GW (G0W0 from HSE06) gives CGe [P6_3/mmc, no. 194] (-3.6% strain along [0001], no Poisson relaxation) a calculated energy gap of 0.71 eV.
r²SCAN+D3(BJ) predicts that Sr3In2O4Te2 [R-3m] (at 6 GPa) (remark: doubtful: it relaxed to a cell whose proportions differ from the given one's by over 8%) has an average DOS within approximately ±0.4 eV of the Fermi level of 0.230 states/eV per atom.